Q³ α-cristobalite SiO2(101) surface (4.9 SiOH nm⁻²), band of the O-H stretch of hydrogen-bonded OH bonded to Si (one mode per cell) at the reacting site before the step Hf-O-H* + Zr(NMe2)4 → Hf-O-Zr(NMe2)3* + HNMe2 (earlier: HfCl4 binds at O-H and loses Cl as HCl, then H2O replaces the grafted group's Cl with OH, releasing HCl (three times)), cell covering 1.6 square nanometres by DFT-PBEsol (remark: such values missed their lab check in r2SCAN+rVV10) -> vibrational frequency in the harmonic approximation 3110 1/cm